Relaxed structures from a DFT study of Pt on Si's site at the perfect screw dislocation in Si (Fd-3m)

They can include metastable forms and reference structures, such as a clean host or a free molecule. Learned potentials proposed many of the starting structures, and made any amorphous part.

The defect in the dipole's cell (PtSi575), relaxed in r2SCAN:
576
Lattice="20.3435 -18.8596 1.9249 19.8426 18.8596 -1.9245 0 0 15.3992" pbc="T T T"
Si 28.892 9.814 -0.961
Si 13.285 8.964 -0.681
Si 26.656 9.076 -0.737
Si 13.278 6.608 -0.62
Si 24.411 13.014 -0.579
Si 17.762 5.876 -0.456
Si 24.436 5.928 -0.531
Si 19.972 9.041 -0.491
Si 15.504 9.772 -0.547
Si 22.194 9.847 -0.536
Si 15.505 12.131 -0.516
Si 22.188 12.206 -0.487
Si 19.979 6.684 -0.447
Si 17.723 12.936 -0.444
Si 17.79 3.521 -0.315
Si 17.702 15.292 -0.316
Si 19.912 16.111 -0.298
Si 19.85 18.465 -0.057
Si 13.572 -0.457 0.05
Si 15.737 0.357 -0.027
Si 39.063 0.397 -0.003
Si 5.594 0.447 0.076
Si 28.79 0.542 0.288
Si 24.665 -3.474 0.411
Si 13.508 -2.817 0.358
Si 5.482 2.793 0.355
Si 34.525 3.473 0.378
Si 26.882 -2.675 0.55
Si 32.306 2.65 0.504
Si 11.321 -3.704 0.641
Si 7.715 3.512 0.609
Si 11.31 -6.024 0.714
Si 7.708 5.887 0.71
Si 30.013 6.671 0.838
Si 29.145 -9.033 0.93
Si 29.147 -6.669 0.851
Si 30.025 9.029 0.914
Si 9.057 -6.686 1.039
Si 9.927 9.017 0.985
Si 9.924 6.653 1.058
Si 31.362 -5.901 1.193
Si 27.75 3.69 1.245
Si 27.761 6.008 1.168
Si 12.163 9.76 1.2
Si 25.544 9.852 1.236
Si 31.354 -3.526 1.285
Si 25.545 12.217 1.296
Si 6.764 -2.661 1.374
Si 12.204 2.675 1.354
Si 14.408 5.842 1.352
Si 16.63 6.645 1.444
Si 23.321 6.71 1.405
Si 16.625 9.002 1.394
Si 23.316 9.067 1.372
Si 18.845 9.808 1.434
Si 14.382 12.913 1.397
Si 4.543 -3.481 1.492
Si 33.585 -2.801 1.53
Si 25.566 2.801 1.532
Si 14.425 3.483 1.496
Si 21.102 5.905 1.485
Si 18.838 12.164 1.475
Si 21.056 12.972 1.461
Si 10.286 -0.55 1.602
Si 18.914 2.734 1.643
Si 21.125 3.548 1.62
Si 21.028 15.327 1.598
Si 33.475 -0.456 1.805
Si 25.504 0.444 1.845
Si 23.34 -0.37 1.926
Si 2.189 0.446 1.883
Si 12.406 0.35 1.884
Si 18.989 0.384 1.91
Si 35.699 0.363 1.902
Si 16.785 -0.44 1.956
Si 6.676 -0.335 2.022
Si 19.154 -16.105 2.161
Si 21.349 -15.241 2.157
Si 21.291 -3.516 2.227
Si 16.839 -2.796 2.185
Si 21.309 -12.848 2.258
Si 16.889 -12.216 2.343
Si 19.239 -9.041 2.332
Si 19.129 -6.689 2.339
Si 14.624 -3.596 2.288
Si 23.501 -2.707 2.27
Si 35.658 2.707 2.252
Si 4.356 3.589 2.278
Si 14.663 -13.021 2.447
Si 23.555 -12.114 2.402
Si 16.972 -9.857 2.365
Si 14.64 -5.951 2.413
Si 21.333 -5.862 2.38
Si 23.654 -9.759 2.523
Si 25.814 -6.611 2.54
Si 10.156 -2.775 2.508
Si 31.154 3.483 2.549
Si 12.42 -9.094 2.611
Si 25.855 -8.964 2.634
Si 12.423 -6.745 2.624
Si 28.051 -3.484 2.594
Si 28.046 -5.851 2.72
Si 8.812 2.869 2.657
Si 31.154 5.849 2.685
Si 28.806 0.565 2.81
Si 8.71 0.563 2.93
Si 28.893 9.829 2.892
Si 7.936 -5.866 3.03
Si 32.511 -6.749 3.116
Si 7.946 -3.496 3.15
Si 28.906 2.871 3.083
Si 11.057 5.848 3.051
Si 26.661 9.077 3.14
Si 30.256 -2.766 3.233
Si 11.06 3.481 3.186
Si 13.283 6.632 3.237
Si 26.659 6.719 3.154
Si 13.277 8.995 3.176
Si 24.436 5.936 3.328
Si 15.503 9.78 3.304
Si 22.189 9.841 3.311
Si 15.497 12.136 3.334
Si 24.407 13.006 3.257
Si 34.713 -3.591 3.448
Si 17.754 5.868 3.392
Si 19.973 6.678 3.399
Si 19.967 9.035 3.356
Si 22.186 12.199 3.359
Si 17.716 12.941 3.408
Si 36.925 -2.784 3.548
Si 3.391 -2.704 3.47
Si 15.564 2.693 3.478
Si 17.779 3.511 3.53
Si 24.453 3.582 3.456
Si 17.692 15.297 3.537
Si 22.243 2.772 3.568
Si 19.904 16.109 3.557
Si 26.773 -0.335 3.717
Si 3.236 -0.358 3.8
Si 36.874 -0.43 3.775
Si 15.608 0.35 3.83
Si 22.292 0.423 3.839
Si 39.081 0.389 3.823
Si 19.83 18.459 3.818
Si 13.383 -0.464 3.931
Si 20.102 -0.395 3.868
Si 5.405 0.444 3.893
Si 32.501 0.358 3.854
Si 22.481 -16.052 4.065
Si 18.031 -15.336 4.123
Si 17.962 -3.573 4.126
Si 20.167 -2.745 4.12
Si 30.383 -0.544 4.138
Si 20.227 -12.156 4.24
Si 13.494 -2.809 4.206
Si 5.468 2.803 4.205
Si 34.52 3.489 4.239
Si 18.01 -12.979 4.253
Si 24.677 -12.916 4.33
Si 20.255 -9.8 4.31
Si 15.805 -9.091 4.317
Si 15.771 -6.735 4.32
Si 22.456 -6.645 4.326
Si 17.988 -5.931 4.262
Si 24.646 -3.477 4.257
Si 13.542 -12.242 4.417
Si 22.475 -9.002 4.399
Si 24.677 -5.839 4.417
Si 26.864 -2.659 4.371
Si 32.299 2.682 4.383
Si 26.908 -12.144 4.513
Si 13.569 -9.89 4.475
Si 11.27 -5.904 4.548
Si 11.261 -3.529 4.455
Si 7.655 3.687 4.496
Si 26.951 -9.79 4.564
Si 7.666 6.005 4.576
Si 29.158 -6.683 4.71
Si 30.018 6.652 4.677
Si 30.027 9.014 4.75
Si 29.169 -9.042 4.796
Si 9.942 9.023 4.848
Si 9.053 -6.667 4.896
Si 9.921 6.665 4.904
Si 31.407 -6.019 5.029
Si 27.801 5.887 5.03
Si 31.416 -3.7 5.1
Si 27.809 3.513 5.129
Si 12.167 9.775 5.085
Si 25.526 9.877 5.082
Si 25.53 12.232 5.148
Si 6.772 -2.692 5.194
Si 12.213 2.646 5.232
Si 14.407 5.828 5.201
Si 16.623 8.999 5.244
Si 23.309 9.07 5.222
Si 4.548 -3.494 5.326
Si 21.093 5.909 5.334
Si 16.629 6.639 5.295
Si 23.31 6.713 5.256
Si 18.846 9.805 5.283
Si 18.842 12.163 5.321
Si 14.383 12.913 5.257
Si 21.062 12.972 5.309
Si 33.6 -2.811 5.379
Si 25.578 2.79 5.382
Si 14.433 3.464 5.351
Si 21.039 15.329 5.443
Si 8.69 0.533 5.452
Si 18.904 2.738 5.49
Si 21.115 3.555 5.467
Si 33.664 -0.453 5.687
Si 6.568 -0.367 5.728
Si 18.967 0.387 5.739
Si 25.69 0.446 5.663
Si 16.781 -0.44 5.76
Si 23.465 -0.369 5.768
Si 2.194 0.418 5.791
Si 35.829 0.361 5.76
Si 12.303 0.32 5.877
Si 19.165 -16.12 6.008
Si 21.374 -15.303 6.028
Si 16.83 -2.792 6.028
Si 14.62 -3.602 6.13
Si 21.294 -3.525 6.078
Si 23.51 -2.71 6.127
Si 35.674 2.701 6.094
Si 4.355 3.577 6.139
Si 21.352 -12.947 6.153
Si 16.885 -12.211 6.203
Si 19.107 -9.043 6.23
Si 19.103 -6.691 6.201
Si 21.322 -5.88 6.222
Si 14.663 -13.014 6.308
Si 23.572 -12.148 6.261
Si 16.889 -9.854 6.252
Si 23.581 -9.792 6.332
Si 14.64 -5.958 6.251
Si 12.42 -9.093 6.421
Si 12.415 -6.737 6.423
Si 25.795 -6.649 6.379
Si 28.013 -3.499 6.416
Si 8.818 2.755 6.365
Si 31.121 3.48 6.427
Si 25.806 -9.011 6.451
Si 10.166 -2.884 6.501
Si 31.131 5.849 6.543
Si 28.018 -5.866 6.561
Si 30.359 -0.579 6.658
Si 28.888 9.814 6.729
Si 10.267 -0.579 6.78
Si 7.919 -5.861 6.888
Si 30.259 -2.884 6.939
Si 11.037 5.843 6.896
Si 32.505 -6.729 7.017
Si 7.916 -3.495 7.028
Si 11.027 3.474 7.01
Si 26.648 6.728 6.953
Si 13.282 8.962 7.026
Si 26.653 9.077 6.958
Si 28.913 2.756 7.075
Si 13.276 6.606 7.082
Si 24.412 13.012 7.121
Si 17.76 5.876 7.245
Si 24.433 5.929 7.167
Si 19.971 9.041 7.21
Si 15.502 9.77 7.157
Si 22.193 9.847 7.164
Si 15.503 12.128 7.184
Si 22.188 12.206 7.213
Si 34.708 -3.594 7.304
Si 3.414 -2.719 7.316
Si 15.582 2.698 7.339
Si 24.446 3.574 7.3
Si 19.978 6.684 7.254
Si 17.721 12.932 7.256
Si 36.918 -2.785 7.409
Si 22.235 2.768 7.407
Si 17.789 3.521 7.387
Si 17.7 15.287 7.383
Si 19.911 16.103 7.402
Si 32.393 0.321 7.558
Si 22.287 0.415 7.642
Si 19.849 18.454 7.643
Si 13.572 -0.458 7.749
Si 3.37 -0.376 7.666
Si 20.081 -0.403 7.693
Si 26.664 -0.371 7.71
Si 36.871 -0.436 7.674
Si 15.738 0.353 7.678
Si 39.06 0.382 7.697
Si 5.593 0.445 7.777
Si 22.488 -16.09 7.941
Si 18.04 -15.34 7.967
Si 17.946 -3.568 7.979
Si 20.156 -2.753 7.964
Si 28.784 0.532 7.987
Si 18.011 -12.987 8.102
Si 20.229 -12.18 8.088
Si 20.227 -9.827 8.149
Si 17.969 -5.923 8.115
Si 24.647 -3.504 8.109
Si 13.509 -2.818 8.057
Si 5.48 2.791 8.06
Si 34.521 3.465 8.076
Si 24.685 -12.927 8.2
Si 15.751 -9.087 8.19
Si 22.445 -9.018 8.233
Si 15.751 -6.73 8.178
Si 22.441 -6.662 8.171
Si 26.867 -2.695 8.248
Si 32.302 2.645 8.203
Si 13.521 -12.233 8.271
Si 13.522 -9.869 8.332
Si 24.663 -5.862 8.261
Si 11.322 -3.705 8.339
Si 7.713 3.511 8.312
Si 26.901 -12.129 8.414
Si 26.907 -9.779 8.427
Si 11.312 -6.024 8.411
Si 7.7 5.886 8.415
Si 30.006 6.668 8.534
Si 29.144 -9.037 8.638
Si 29.145 -6.673 8.554
Si 30.011 9.027 8.607
Si 9.057 -6.687 8.736
Si 9.911 9.014 8.694
Si 9.918 6.65 8.761
Si 31.359 -5.904 8.894
Si 27.745 3.684 8.942
Si 27.755 6.004 8.864
Si 12.151 9.757 8.906
Si 25.546 9.851 8.935
Si 31.351 -3.529 8.986
Si 25.546 12.216 8.996
Si 6.764 -2.663 9.074
Si 12.203 2.674 9.054
Si 14.408 5.841 9.053
Si 16.63 6.644 9.145
Si 23.321 6.709 9.105
Si 16.626 9.001 9.096
Si 23.318 9.067 9.071
Si 18.846 9.807 9.135
Si 14.379 12.909 9.097
Si 4.544 -3.483 9.193
Si 33.582 -2.807 9.231
Si 25.561 2.794 9.23
Si 14.425 3.482 9.197
Si 21.101 5.904 9.185
Si 18.838 12.163 9.176
Si 21.056 12.97 9.162
Si 10.286 -0.552 9.302
Si 18.914 2.733 9.345
Si 21.125 3.547 9.32
Si 21.028 15.324 9.3
Si 33.469 -0.463 9.505
Si 25.497 0.435 9.544
Si 23.333 -0.383 9.625
Si 12.406 0.348 9.584
Si 2.196 0.412 9.592
Si 18.989 0.381 9.614
Si 35.693 0.353 9.6
Si 16.786 -0.445 9.664
Si 6.675 -0.337 9.724
Si 19.155 -16.127 9.862
Si 21.366 -15.314 9.88
Si 21.278 -3.545 9.923
Si 16.841 -2.803 9.901
Si 21.344 -12.962 10.002
Si 16.873 -12.229 10.048
Si 19.09 -6.712 10.047
Si 14.624 -3.596 9.99
Si 23.488 -2.726 9.968
Si 35.647 2.694 9.951
Si 4.351 3.582 9.987
Si 14.65 -13.032 10.146
Si 23.557 -12.147 10.114
Si 16.865 -9.871 10.099
Si 19.085 -9.066 10.063
Si 14.639 -5.95 10.117
Si 21.306 -5.899 10.07
Si 23.551 -9.791 10.184
Si 25.787 -6.631 10.234
Si 10.157 -2.776 10.208
Si 31.145 3.475 10.247
Si 12.399 -9.094 10.301
Si 25.773 -8.986 10.306
Si 12.42 -6.746 10.325
Si 28.038 -3.499 10.293
Si 28.025 -5.867 10.416
Si 8.811 2.868 10.358
Si 31.138 5.84 10.382
Si 28.799 0.557 10.508
Si 8.71 0.561 10.63
Si 28.893 9.827 10.594
Si 7.937 -5.868 10.729
Si 32.507 -6.752 10.817
Si 7.947 -3.498 10.849
Si 28.899 2.863 10.781
Si 11.056 5.847 10.751
Si 26.662 9.074 10.84
Si 30.245 -2.777 10.932
Si 11.06 3.48 10.887
Si 13.281 6.632 10.937
Si 26.658 6.716 10.853
Si 13.276 8.995 10.876
Si 24.435 5.932 11.027
Si 15.503 9.78 11.004
Si 22.192 9.84 11.012
Si 15.498 12.137 11.034
Si 24.409 13.002 10.96
Si 34.71 -3.595 11.148
Si 17.755 5.868 11.092
Si 19.975 6.677 11.099
Si 19.971 9.034 11.057
Si 22.188 12.197 11.06
Si 17.716 12.942 11.108
Si 36.922 -2.79 11.248
Si 3.394 -2.714 11.176
Si 15.565 2.693 11.178
Si 17.779 3.511 11.231
Si 24.452 3.577 11.155
Si 17.693 15.299 11.238
Si 22.242 2.765 11.266
Si 19.904 16.111 11.258
Si 26.766 -0.343 11.415
Si 3.239 -0.372 11.512
Si 36.869 -0.437 11.474
Si 15.608 0.349 11.533
Si 22.289 0.414 11.538
Si 39.077 0.377 11.52
Si 19.829 18.462 11.52
Si 13.383 -0.465 11.632
Si 20.101 -0.412 11.568
Si 32.491 0.346 11.552
Si 5.405 0.441 11.595
Si 22.491 -16.099 11.781
Si 18.022 -15.358 11.818
Si 17.963 -3.606 11.845
Si 20.165 -2.766 11.822
Si 30.374 -0.555 11.837
Si 17.994 -13.005 11.95
Si 20.216 -12.202 11.926
Si 13.494 -2.809 11.908
Si 5.468 2.8 11.909
Si 34.503 3.47 11.936
Si 20.194 -9.851 11.989
Si 15.722 -9.094 12.023
Si 15.76 -6.74 12.031
Si 22.432 -6.667 12.023
Si 17.993 -5.975 11.991
Si 24.634 -3.491 11.955
Si 24.667 -12.921 12.052
Si 13.521 -12.251 12.113
Si 22.41 -9.025 12.095
Si 24.655 -5.854 12.114
Si 26.854 -2.669 12.069
Si 32.285 2.669 12.081
Si 26.895 -12.148 12.221
Si 13.513 -9.899 12.178
Si 11.261 -3.53 12.155
Si 7.654 3.687 12.198
Si 26.875 -9.794 12.259
Si 11.269 -5.905 12.25
Si 7.664 6.006 12.278
Si 29.145 -6.688 12.406
Si 30.015 6.65 12.379
Si 29.118 -9.046 12.493
Si 9.929 9.025 12.536
Si 30.021 9.013 12.458
Si 9.052 -6.669 12.596
Si 9.919 6.666 12.603
Si 31.398 -6.027 12.727
Si 27.8 5.884 12.73
Si 31.409 -3.708 12.798
Si 27.808 3.509 12.829
Si 12.159 9.776 12.778
Si 25.531 9.874 12.785
Si 25.531 12.228 12.85
Si 6.773 -2.695 12.894
Si 12.214 2.646 12.931
Si 14.408 5.829 12.899
Si 16.626 8.999 12.942
Si 23.312 9.068 12.923
Si 4.551 -3.5 13.031
Si 14.434 3.466 13.05
Si 21.095 5.907 13.034
Si 16.63 6.64 12.994
Si 23.312 6.711 12.956
Si 18.848 9.806 12.981
Si 18.843 12.164 13.021
Si 14.383 12.914 12.956
Si 21.063 12.974 13.009
Si 33.593 -2.819 13.079
Si 25.576 2.786 13.081
Si 21.039 15.332 13.144
Si 8.691 0.532 13.152
Si 18.906 2.734 13.189
Si 21.116 3.552 13.166
Si 33.656 -0.462 13.385
Si 6.57 -0.37 13.428
Si 18.969 0.382 13.437
Si 25.686 0.441 13.361
Si 16.782 -0.444 13.46
Si 23.461 -0.378 13.466
Si 35.82 0.349 13.458
Si 2.191 0.426 13.494
Si 12.303 0.32 13.577
Si 19.156 -16.136 13.706
Si 21.366 -15.327 13.723
Si 16.832 -2.797 13.731
Si 21.328 -12.97 13.847
Si 14.619 -3.602 13.834
Si 21.288 -3.553 13.781
Si 23.503 -2.722 13.827
Si 35.657 2.686 13.793
Si 4.352 3.584 13.838
Si 16.841 -12.244 13.886
Si 16.814 -9.894 13.926
Si 19.04 -9.214 13.938
Si 19.115 -6.805 13.938
Si 21.313 -5.918 13.937
Si 14.629 -13.037 14.002
Si 23.539 -12.143 13.976
Si 14.638 -5.957 13.959
Si 23.474 -9.789 14.076
Si 12.41 -9.094 14.136
Si 12.412 -6.737 14.127
Si 25.781 -6.651 14.078
Si 28.007 -3.501 14.115
Si 8.82 2.755 14.063
Si 31.122 3.482 14.128
Si 25.741 -9.013 14.17
Si 10.166 -2.885 14.201
Si 31.132 5.851 14.246
Si 28.01 -5.87 14.258
Si 30.358 -0.58 14.358
Si 10.267 -0.579 14.479
Si 7.919 -5.862 14.589
Si 30.256 -2.886 14.638
Si 11.04 5.844 14.593
Si 32.505 -6.729 14.713
Si 7.917 -3.497 14.728
Si 11.029 3.476 14.708
Si 26.65 6.727 14.655
Si 28.916 2.762 14.776
Si 34.71 -3.591 15.004
Si 3.413 -2.713 15.016
Si 15.582 2.701 15.036
Si 24.448 3.573 15
Si 36.92 -2.78 15.109
Si 22.236 2.767 15.106
Si 32.394 0.322 15.258
Si 22.288 0.414 15.34
Si 3.368 -0.366 15.367
Si 20.083 -0.406 15.391
Si 26.672 -0.357 15.409
Si 36.874 -0.428 15.374
Si 22.481 -16.076 15.645
Si 18.021 -15.365 15.659
Si 20.127 -12.127 15.698
Si 17.953 -3.583 15.673
Si 20.159 -2.757 15.662
Si 17.969 -13.018 15.781
Pt 20.326 -9.799 15.802
Si 17.982 -5.944 15.809
Si 24.679 -12.919 15.9
Si 15.766 -9.095 15.897
Si 15.757 -6.737 15.879
Si 22.488 -6.607 15.891
Si 13.521 -12.234 15.974
Si 13.533 -9.87 16.041
Si 24.7 -5.822 15.968
Si 26.898 -12.125 16.114
Si 26.906 -9.774 16.119
Si 22.479 -8.933 16.09
